{"formula": "Ta8B3P", "sg": "P422", "xc": "SCAN+rVV10", "remark": "doubtful: it includes the strain energy of another functional's geometry", "Ta2B–Ta2P mixing energy (I4/mcm endmembers as reference) [meV atom⁻¹]": -39.13}
{"formula": "TiTa6W5", "sg": "Immm", "case": "(001) surface, 6.8 Å film", "xc": "HSE06", "calculated E_gap [eV]": 0.00}
{"formula": "Ba2SrGa", "sg": "P4/mmm", "case": "(110) surface, 5.8 Å film", "xc": "r²SCAN", "vacuum work function [eV]": 2.48}
{"formula": "HfTiGe4", "sg": "Amm2", "xc": "vdW-DF2", "remark": "doubtful: it includes the strain energy of another functional's geometry", "formation enthalpy [eV atom⁻¹]": -0.07}